r2SCAN gives the complex formed by a C-on-Si antisite and a substitutional F impurity at the C site in 4H-carborundum (on the hexagonal site of Si and the quasi-cubic site of C, net spin 1 μB at charge 0 and 0 μB at charge -1) (remark: such barriers missed their lab check, and real ones can be far lower) a height of the crossing point above the initial-state minimum in the configuration coordinate diagram, electron capture at q = 0 of 0.07 eV, an electron capture barrier from Marcus theory (initial charge state 0) of 0.08 eV and a hole capture barrier from Marcus theory (initial charge state -1) of 2.17 eV.
HISS predicts that V_O in amorphous Ga-Zn-O (Ga:Zn = 1:5 at. ratio) (Fermi level at the conduction band minimum, against ½O2) (remark: a learned potential made the glass; not checked against measurements) has a std. dev. over samples of E_f at the most stable site, charge +2 of 0.41 eV.